{"compound": "zinc-blende SiGe", "system": "uniaxially strained by +2.25% along [110], zero transverse strain", "method": "Tersoff (force field)", "energy relative to the unstrained structure [meV per atom]": 5.581, "σ_uniaxial (tensile > 0) [GPa]": 3.688}
{"compound": "TiGaAs", "space_group": "P4/nmm, tetragonal", "method": "LDA", "atomic volume [Å³ per atom]": 15.9}
{"compound": "Zr3TiP2Se4", "space_group": "Pm", "method": "r2SCAN", "remark": "doubtful: it includes the strain energy of another functional's geometry", "ΔH_mix relative to Ti2PSe2 (R-3m) and Zr2PSe2 (R-3m) [meV per atom]": 14.56}
{"compound": "tetrataenite (NiFe)", "system": "+1% isotropic strain within the (110) plane", "method": "HSE06", "remark": "doubtful: it relaxed to a cell whose proportions differ from the given one's by over 8%", "density of states within about 0.2 eV of the Fermi energy [states/eV per atom]": 0.273, "spin polarisation in the vicinity of the Fermi level [%]": -22.67, "largest atomic spin magnetic moment [Bohr magnetons]": 3.429, "energy relative to the unstrained structure [meV per atom]": 1.886, "⟨σ_∥⟩ (tension positive) [GPa]": 2.436, "measured": "unstrained Fe0.5Ni0.5 (alloy, Fm-3m): ordered moment 2.6 μB (for Fe, neutron diffraction and magnetometry)"}